- Si(111) with singly terminated top-layer atoms (5.2 per nm² carrying I instead of H, any others keeping H), recoil ejection of I from the surface, outward normal impulse on an outermost iodine atom bound to 1 surface silicon atom, 1.15 nm² simulation cell at 0 K: r²SCAN molecular dynamics (remark: not checked against measurements) estimated outward kinetic energy of the ejected I atom after a recoil of 3.7 eV 0.10 eV, estimated outward kinetic energy of the ejected I atom after a recoil of 3.903 eV 0.25 eV, estimated outward kinetic energy of the ejected I atom after a recoil of 4.149 eV 0.48 eV